DFT results

amorphous phase of InGaZnO4 (270 K/ps quench), O atom (bonded to 2 In, 1 Ga and 1 Zn; 2.62 Å from the defect) at an O vacancy holding one H (charge -1; as H on metal; the missing O was bonded to 2 In and 1 Zn; nearest metals In at 1.9 Å, In at 2.0 Å, In at 2.6 Å, Ga at 3.2 Å and Ga at 3.3 Å); DFT-r2SCAN (remark: not checked against measurements; a learned potential made the glass; metals trap two of the electrons, and in HSE06 such forms are almost never as stable as charge +1; includes a lasting rearrangement of the glass; without the cell's charged background, about 0.2 eV higher per unit of positive charge; with the core hole its sign may differ); initial-state O 1s binding-energy shift (relative to its element's mean in the defect-free film): 0.40 eV; initial-state O 1s binding-energy shift (relative to the same atom without the defect): 0.47 eV